Simulation summary

r2SCAN+U+rVV10 predicts that copper metagermanate in C2/m has a density of 4.96 g/cm³ and an energy above competing phases of 67 meV/atom. Experimentally, CuGeO3 (Pmma) has a density of 5.11 g/cm³.
r2SCAN, against HSE06's band edges predicts that an Al dopant on a Ti site (AlTi) in antiferrodistortive strontium titanium oxide has a defect's donor level, below the conduction-band bottom of 2.89 eV, a dopant acceptor level above the valence-band top of 0.49 eV and a defect's deepest level, from the nearer band edge of 0.49 eV.
r2SCAN gives the (010) surface of BeZnPN3 in Cc a surface energy of 1.7 J/m².
r2SCAN predicts that L12 Ni3Ge in Pm-3m has a mean surface energy of the equilibrium shape of 1.94 J/m², a flatness of the equilibrium shape of 1, an elongation of the equilibrium shape of 1, a sphericity of the equilibrium shape of 0.93 and a formation energy of a 5 nm particle of -0.072 eV per atom.
r2SCAN gives Ga2Cu3Ni6Si in I4/mmm a bulk modulus of 198 GPa.
r2SCAN gives AgGaO2 in Pna21 an electronic permittivity by r2SCAN of 4.77.
r2SCAN gives the (10-10) surface of dhcp lanthanum metal in P6_3/mmc a surface energy of 0.8 J/m².
r2SCAN+rVV10 predicts that Zr4Te9 in R-3m has a computed band gap of 0.0 eV.
HSE06 gives AlAcN2 in P2_1/c a computed least direct gap of 3.55 eV and a computed band gap with spin-orbit coupling of 3.52 eV.
r2SCAN+rVV10 gives K2Ga6Sn7Sb4 in F-43m a formation energy of -0.2 eV per atom.
r2SCAN predicts that the (111) surface of Ba6Cu4Sc3InO10Se4 in Amm2 has a surface energy of 0.8 J/m².
r2SCAN gives AlZn4Be14Au16Ir10 in I4/m a density of 15.17 g/cm³, an energy above competing phases of 26 meV/atom, a cohesive energy of 4.59 eV/atom and a states at Fermi level of 0.20 per eV per atom.
HSE06 gives CaMg2Mn2(CN2)5 in P-1 a computed band gap of 4.1 eV.
DD-r2SCANH with spin-orbit coupling gives zinc dihydride in I-42d a computed band gap of 5.6 eV.
HSE06 predicts that GaCuCs2As2 in P4_2/m has a computed band gap of 1.6 eV.
r2SCAN predicts that the (2-1-12) surface of Zr6CN in P-31c has a work function of 3.7 eV.